Compound, System, Method, Remark, Result
low-cristobalite SiO2(101) covered with NH2 at an areal density of 4.9 nm⁻², "O atom (bonded to N of the surface) of reacted O3 (split into H2NO (with NH2 from the slab, with no bond to the surface) and O2 (on Si)), coverage 0.61 per nm²", r2SCAN on r2SCAN+rVV10 geometries, "one of several forms of this termination; the surface is metastable, as it has a lower form; other products may be lower; less sure, as electrons probably drifted into a level that the hole pulls down", "Bader charge of O (with the core hole, counting its charge) -0.25 e; adsorbate's gain of Bader electrons with the core hole (which overstates the charge transfer) 0.67"
"gallium zinc oxide (amorphous, 1 Ga per 2 Zn)", "O atom (neighbours Ga at 1.84 Å (which has 4 O), Zn at 1.87 Å (4 O), Zn at 1.99 Å (4 O); 2.63 Å from the defect) at an O vacancy (charge +2; the missing O was bonded to 1 Ga and 2 Zn; nearest metals Zn at 2.1 Å, Ga at 2.5 Å, Zn at 2.5 Å, Ga at 2.6 Å and Ga at 3.7 Å), 1 eV broadening, energy scale calibrated to ZnO's measured peak", r2SCAN with half a core hole, such values missed their lab check; a learned potential made the glass, onset of the O K-edge absorption (where the cross-section reaches 0.25 Mb) 532.22 eV; centroid of the O K-edge absorption (over 528 to 548 eV) 538.95 eV; peak energy of the O K-edge absorption (1st of 3 peaks) 536.4 eV; peak energy of the O K-edge absorption (2nd of 3 peaks) 544.0 eV; peak energy of the O K-edge absorption (3rd of 3 peaks) 547.5 eV